Simulation summary

r2SCAN meta-GGA run on amorphous In-Ga oxide (In:Ga = 3:1), O atom (bonded to 4 In; 3.55 Å from the defect) at an O vacancy (charge +2; the missing O was bonded to 3 In; nearest metals In at 2.3 Å, In at 2.5 Å, In at 2.6 Å, In at 2.6 Å and Ga at 3.5 Å) (remark: such values missed their lab check; a learned potential made the glass) finished: ¹⁷O quadrupole coupling C_Q (eQV_zz/h) = 2.79 MHz, asymmetry parameter of the nuclear quadrupole interaction = 0.52
r2SCAN meta-GGA run on low-density amorphous structure of InGaZnO4 at 4.75 grams per cubic centimetre, O atom (bonded to 1 In, 1 Ga and 2 Zn; 3.59 Å from the defect) at an O vacancy (charge +2; the missing O was bonded to 2 In and 2 Zn; nearest metals Zn at 1.9 Å, Zn at 2.3 Å, In at 2.3 Å, In at 3.0 Å and Zn at 3.3 Å) (remark: such values missed their lab check; a learned potential made the glass; the structure isn't a minimum in HSE06; includes a lasting rearrangement of the glass) finished: ¹⁷O quadrupole coupling C_Q (eQV_zz/h) = 4.10 MHz, asymmetry parameter of the nuclear quadrupole interaction = 0.76
HSE06 on r2SCAN geometries run on amorphous mixed oxide of indium, gallium and zinc in the atomic proportions 1:3:2, O atom (bonded to 2 Ga and 1 Zn at 1.85 to 1.94 Å) (the lower in coupling of 2 such), defect-free, quenched sample 1 (remark: such values missed their lab check; a learned potential made the glass) finished: ¹⁷O quadrupole coupling C_Q (eQV_zz/h) = 5.69 MHz
r2SCAN meta-GGA run on amorphous In-Zn-O with In:Zn = 1:1, O atom (bonded to 2 In and 1 Zn; 3.79 Å from the defect) at an O vacancy holding one H (charge +1; as H on metal; the missing O was bonded to 4 In; nearest metals In at 2.1 Å, In at 2.2 Å, In at 2.8 Å, Zn at 3.2 Å and In at 3.2 Å) (remark: such values missed their lab check; a learned potential made the glass; includes a lasting rearrangement of the glass) finished: ¹⁷O quadrupole coupling C_Q (eQV_zz/h) = 3.36 MHz, asymmetry parameter of the nuclear quadrupole interaction = 0.38
LAK on r2SCAN geometries run on amorphous In2O3, O atom (bonded to 4 In; 3.17 Å from the defect) at an O vacancy holding two H (charge +2; as one H on metal and a hydroxyl; the missing O was bonded to 4 In; nearest metals In at 2.0 Å, In at 2.1 Å, In at 2.7 Å, In at 2.8 Å and In at 3.8 Å) (remark: such values missed their lab check; a learned potential made the glass) finished: ¹⁷O quadrupole coupling C_Q (eQV_zz/h) = 1.58 MHz
r2SCAN meta-GGA run on amorphous mixed oxide of indium, gallium and zinc in the atomic proportions 2:2:1, O atom (neighbours Ga at 1.80 Å (which has 4 O), Zn at 1.96 Å (4 O), In at 2.16 Å (6 O); H at 2.27 Å; 2.28 Å from the defect) at interstitial H (charge -1; as H on metal; nearest metals In at 1.8 Å, In at 2.0 Å, Ga at 2.8 Å, In at 3.1 Å and Zn at 3.2 Å) (remark: such values missed their lab check; a learned potential made the glass; usually not the lowest form at this charge) finished: ¹⁷O quadrupole coupling C_Q (eQV_zz/h) = 5.89 MHz, asymmetry parameter of the nuclear quadrupole interaction = 0.40
r2SCAN meta-GGA run on amorphous In-Ga-Zn oxide (In:Ga:Zn = 2:1:1), O atom (bonded to 2 In, 1 Ga and 1 Zn; 2.68 Å from the defect) at an O vacancy (charge +2; the missing O was bonded to 1 In and 2 Ga; nearest metals In at 2.1 Å, Ga at 2.6 Å, Ga at 2.7 Å, Zn at 3.2 Å and In at 3.3 Å) (remark: such values missed their lab check; a learned potential made the glass) finished: ¹⁷O quadrupole coupling C_Q (eQV_zz/h) = -2.73 MHz, asymmetry parameter of the nuclear quadrupole interaction = 0.21
LAK on r2SCAN geometries run on amorphous In-Ga-O with In:Ga = 1:5, O atom (bonded to 3 Ga; 2.91 Å from the defect) at an O vacancy holding one H (charge +1; as H on metal; the missing O was bonded to 1 In and 2 Ga; nearest metals Ga at 1.8 Å, In at 2.2 Å, Ga at 2.3 Å, Ga at 3.4 Å and Ga at 3.7 Å) (remark: such values missed their lab check; a learned potential made the glass) finished: ¹⁷O quadrupole coupling C_Q (eQV_zz/h) = 6.29 MHz
r2SCAN meta-GGA run on amorphous mixed oxide of indium, gallium and zinc in the atomic proportions 3:1:2, O atom (bonded to 2 In and 1 Ga; to 1 In, 1 Ga and 2 Zn without the defect; 2.12 Å from the defect) at an O vacancy holding two H (charge +2; as one H on metal and a hydroxyl; the missing O was bonded to 1 In, 1 Ga and 2 Zn; nearest metals Zn at 1.7 Å, Ga at 2.0 Å, Zn at 2.1 Å, In at 3.0 Å and Ga at 3.4 Å) (remark: such values missed their lab check; a learned potential made the glass; includes a lasting rearrangement of the glass) finished: ¹⁷O quadrupole coupling C_Q (eQV_zz/h) = 5.13 MHz, asymmetry parameter of the nuclear quadrupole interaction = 0.53
r2SCAN meta-GGA run on amorphous In-Ga-Zn oxide (In:Ga:Zn = 4:2:3), O atom (neighbours Ga at 1.82 Å (which has 4 O), Ga at 1.85 Å (4 O), In at 2.07 Å (5 O); 2.33 Å from the defect) at an O vacancy (charge +2; the missing O was bonded to 2 In, 1 Ga and 1 Zn; nearest metals Ga at 2.0 Å, In at 2.1 Å, In at 2.5 Å, Zn at 2.6 Å and Zn at 3.2 Å) (remark: such values missed their lab check; a learned potential made the glass) finished: ¹⁷O quadrupole coupling C_Q (eQV_zz/h) = 4.62 MHz, asymmetry parameter of the nuclear quadrupole interaction = 0.61
r2SCAN meta-GGA run on amorphous In-Ga-Zn oxide (In:Ga:Zn = 5:1:3), O atom (bonded to 2 In and 1 Ga; 1.88 Å from the defect) at interstitial H (charge +1; as a hydroxyl; nearest metals In at 2.5 Å, In at 2.7 Å, Zn at 2.8 Å, In at 2.9 Å and In at 3.0 Å) (remark: such values missed their lab check; a learned potential made the glass) finished: ¹⁷O quadrupole coupling C_Q (eQV_zz/h) = 4.09 MHz, asymmetry parameter of the nuclear quadrupole interaction = 0.49
LAK on r2SCAN geometries run on amorphous mixed oxide of indium, gallium and zinc in the atomic proportions 1:3:6, O atom (bonded to 1 In and 3 Zn; 1.89 Å from the defect) at an O vacancy holding one H (charge -1; as H on metal; the missing O was bonded to 1 In and 2 Zn; nearest metals Zn at 1.8 Å, In at 2.1 Å, Zn at 2.8 Å, Zn at 2.8 Å and Zn at 3.0 Å) (remark: such values missed their lab check; a learned potential made the glass; it may ionize in a larger cell; metals trap two of the electrons, and in HSE06 such forms are almost never as stable as charge +1) finished: ¹⁷O quadrupole coupling C_Q (eQV_zz/h) = -1.78 MHz
r2SCAN meta-GGA run on amorphous In-Ga-Zn oxide (In:Ga:Zn = 5:1:6), O atom (bonded to 1 In and 3 Zn at 1.91 to 2.29 Å), defect-free, quenched sample 2 (remark: such values missed their lab check; a learned potential made the glass) finished: ¹⁷O quadrupole coupling C_Q (eQV_zz/h) = 3.53 MHz, asymmetry parameter of the nuclear quadrupole interaction = 0.80
r2SCAN with semicore states run on amorphous In-Ga-Zn oxide (In:Ga:Zn = 1:4:1), O atom (bonded to 2 Ga and 1 Zn at 1.84 to 1.95 Å), defect-free, quenched sample 1 (remark: such values missed their lab check; a learned potential made the glass) finished: ¹⁷O quadrupole coupling C_Q (eQV_zz/h) = 4.44 MHz
LAK on r2SCAN geometries run on amorphous In-Ga oxide (In:Ga = 1:1), O atom (bonded to 2 In and 1 Ga; 3.08 Å from the defect) at an O vacancy holding one H (charge +1; as H on metal; the missing O was bonded to 1 In and 3 Ga; nearest metals Ga at 1.8 Å, In at 2.0 Å, Ga at 2.5 Å, Ga at 2.7 Å and Ga at 3.0 Å) (remark: such values missed their lab check; a learned potential made the glass) finished: ¹⁷O quadrupole coupling C_Q (eQV_zz/h) = 5.75 MHz
LAK on r2SCAN geometries run on amorphous Ga-Zn-O with Ga:Zn = 1:2, O atom (bonded to 1 Ga and 3 Zn; 2.88 Å from the defect) at an O vacancy holding one H (charge +1; as H on metal; the missing O was bonded to 2 Ga and 1 Zn; nearest metals Ga at 1.8 Å, Zn at 1.9 Å, Zn at 2.5 Å, Ga at 3.2 Å and Zn at 3.6 Å) (remark: such values missed their lab check; a learned potential made the glass; includes a lasting rearrangement of the glass) finished: ¹⁷O quadrupole coupling C_Q (eQV_zz/h) = 3.33 MHz
r2SCAN meta-GGA run on amorphous Ga-Zn-O with Ga:Zn = 5:1, O atom (bonded to 3 Ga; 3.10 Å from the defect) at interstitial H (charge +1; as a hydroxyl; nearest metals Ga at 2.4 Å, Zn at 2.4 Å, Ga at 2.6 Å, Ga at 3.1 Å and Ga at 3.2 Å) (remark: such values missed their lab check; a learned potential made the glass) finished: ¹⁷O quadrupole coupling C_Q (eQV_zz/h) = 5.76 MHz, asymmetry parameter of the nuclear quadrupole interaction = 0.16
HSE06 on r2SCAN geometries run on amorphous mixed oxide of indium, gallium and zinc in the atomic proportions 1:2:1, O atom (bonded to 3 Ga; 3.09 Å from the defect) at an O vacancy holding one H (charge +1; as H on metal; the missing O was bonded to 1 In, 2 Ga and 1 Zn; nearest metals Ga at 1.8 Å, In at 2.0 Å, Ga at 2.5 Å, Zn at 2.6 Å and Ga at 3.7 Å) (remark: such values missed their lab check; a learned potential made the glass) finished: ¹⁷O quadrupole coupling C_Q (eQV_zz/h) = 5.67 MHz
LAK on r2SCAN geometries run on amorphous In-Ga-O with In:Ga = 1:2, O atom (bonded to 3 Ga; 2.78 Å from the defect) at an O vacancy holding one H (charge +1; as H on metal; the missing O was bonded to 2 In and 2 Ga; nearest metals Ga at 1.8 Å, Ga at 2.2 Å, In at 2.3 Å, In at 2.7 Å and Ga at 3.5 Å) (remark: such values missed their lab check; a learned potential made the glass; includes a lasting rearrangement of the glass; the sign means little, as η is near 1) finished: ¹⁷O quadrupole coupling C_Q (eQV_zz/h) = 5.16 MHz
HSE06 on r2SCAN geometries run on amorphous mixed oxide of indium, gallium and zinc in the atomic proportions 4:1:1, O atom (bonded to 3 In; 3.54 Å from the defect) at an O vacancy (charge +2; the missing O was bonded to 2 In and 1 Ga; nearest metals In at 2.1 Å, In at 2.2 Å, Ga at 2.2 Å, In at 3.2 Å and In at 3.9 Å) (remark: such values missed their lab check; a learned potential made the glass) finished: ¹⁷O quadrupole coupling C_Q (eQV_zz/h) = 4.88 MHz
r2SCAN meta-GGA run on amorphous In-Zn-O with In:Zn = 1:5, O atom (bonded to 4 Zn; 2.78 Å from the defect) at interstitial H (charge +1; as a hydroxyl; nearest metals Zn at 2.4 Å, Zn at 2.4 Å, Zn at 2.4 Å, Zn at 2.5 Å and Zn at 2.5 Å) (remark: such values missed their lab check; a learned potential made the glass) finished: ¹⁷O quadrupole coupling C_Q (eQV_zz/h) = -3.31 MHz, asymmetry parameter of the nuclear quadrupole interaction = 0.66
HSE06 on r2SCAN geometries run on amorphous In-Zn-O with In:Zn = 1:2, O atom (neighbours Zn at 1.99 Å (which has 4 O), Zn at 2.01 Å (4 O), In at 2.14 Å (5 O), In at 2.31 Å (6 O); 2.35 Å from the defect) at interstitial H (charge -1; as H on metal; nearest metals Zn at 1.5 Å, In at 2.2 Å, Zn at 2.5 Å, In at 2.6 Å and Zn at 2.8 Å) (remark: such values missed their lab check; a learned potential made the glass; usually not the lowest form at this charge; includes a lasting rearrangement of the glass) finished: ¹⁷O quadrupole coupling C_Q (eQV_zz/h) = 2.96 MHz, asymmetry parameter of the nuclear quadrupole interaction = 0.42